Calculated properties

crystal	space group	case	method	remark	result
cubic diamond (C)	-	substitutional Al atom adjacent to a substitutional S atom (AlC–SC), charge +1, atom: S with 3 C at 1.70 Å and 1 Al at 2.06 Å, part of the defect	r2SCAN ΔSCF	such values missed their lab check, which had only other elements; one k-point can split like atoms by about 0.3 eV	S 2p BE shift referenced to the sulfur-on-carbon defect with charge +2 -2.89 eV; initial-state component of the S 2p XPS chemical shift, referenced to sulfur substituting for carbon in the +2 charge state -3.02 eV; S 2p XPS shift due to final-state effects (referenced to sulfur substituting for carbon in the +2 charge state) 0.13 eV
4H-SiC	-	S at the C position adjacent to Ti at the Si position (SC–TiSi), 4H polytype, charge +2, on the C site with 4 Si at 1.89 Å and the Si site with 4 C at 1.88 to 1.89 Å, atom: S with 3 Si at 2.19 Å and 1 Ti at 2.46 Å, part of the defect	r2SCAN ΔSCF	such values missed their lab check, which had only other elements	S 2p BE shift referenced to the sulfur-on-carbon defect with charge +2 -0.47 eV; initial-state component of the S 2p XPS chemical shift, referenced to sulfur substituting for carbon in the +2 charge state -0.44 eV; S 2p XPS shift due to final-state effects (referenced to sulfur substituting for carbon in the +2 charge state) -0.03 eV
zinc-blende GaP	F-43m	S on P's site next to Zn on Ga's site, charge 0, atom: S with 3 Ga at 2.40 to 2.41 Å and 1 Zn at 2.49 Å, part of the defect	PBEsol ΔSCF on r2SCAN geometries	such values missed their lab check, which had only other elements; one k-point can split like atoms by about 0.3 eV	S 2p BE shift referenced to the sulfur-on-phosphorus defect with charge +1 -0.46 eV
2H-WS2	P63/mmc	Ta on W's site next to a vacancy of W, 2H polytype, at the measured lattice, charge -1, atom: S with 1 W at 2.37 Å and 1 Ta at 2.40 Å, 2.4 Å from the defect	r2SCAN ΔSCF	such values missed their lab check, which had only other elements	change in sulfur 2p binding energy from its perfect-crystal value -1.84 eV; S 2p initial-state CLS vs. defect-free bulk -1.49 eV; final-state contribution to the S 2p core-level shift relative to the perfect crystal -0.35 eV
zinc-blende ZnS	-	Ag at the Zn position adjacent to Cl at the S position (AgZn–ClS), charge 0, atom: S with 3 Zn at 2.28 to 2.30 Å and 1 Ag at 2.44 Å, 2.4 Å from the defect	HSE06 ΔSCF on r2SCAN geometries	such values missed their lab check, which had only other elements	change in sulfur 2p binding energy from its perfect-crystal value -0.42 eV
α-Ge	-	substitutional B atom adjacent to a substitutional S atom (BGe–SGe), at the measured lattice, charge +1, atom: S with 3 Ge at 2.43 Å and 1 B at 3.10 Å, part of the defect	r2SCAN ΔSCF	such values missed their lab check, which had only other elements; one k-point can split like atoms by about 0.3 eV	S 2p BE shift referenced to the sulfur-on-germanium defect with charge 0 0.58 eV; initial-state component of the S 2p XPS chemical shift, referenced to sulfur substituting for germanium in the 0 charge state 0.57 eV; S 2p XPS shift due to final-state effects (referenced to sulfur substituting for germanium in the 0 charge state) 0.01 eV
wurtzite AlN	-	S at the N position adjacent to a N monovacancy (SN–VN), charge -2, atom: S with 4 Al at 2.20 to 2.34 Å, part of the defect	PBEsol ΔSCF on r2SCAN geometries	such values missed their lab check, which had only other elements	S 2p BE shift referenced to the sulfur-on-nitrogen defect with charge +1 -1.71 eV